Calculated properties

With r2SCAN+rVV10 shifted to the HSE06 gap, we obtain for Cu₄HfTe₄ (I4̄2m) an ordinary refractive index at 589 nm of 3.55 and a refractive index at 589 nm for light polarized along c of 3.58.

Calculations on Cs₃Rb₂NpS₆ (C2/m) with r2SCAN+rVV10 shifted to the HSE06 gap yield a refractive index along the b axis at 589 nm of 2.53, an index of refraction at 15° to the a-axis for a wavelength of 589 nm of 2.55 and a n(589 nm) at 34° from c of 2.67.

With r2SCAN+U shifted to the HSE06 gap, we obtain for Tm5V2O12 (C2/m) a refractive index along the b axis at 589 nm of 0.20, a refractive index at 589 nm for light polarized along c of 2.17 and a refractive index along a* (λ = 589 nm) of 2.40.

With r2SCAN shifted to the HSE06 gap+SOC, we obtain for Pb₃O(OH)₂I₂ (C2/m) an index of refraction at 29° to the a-axis for a wavelength of 589 nm of 2.21, a refractive index along the b axis at 589 nm of 2.38 and a n(589 nm) at 12° from c of 2.62.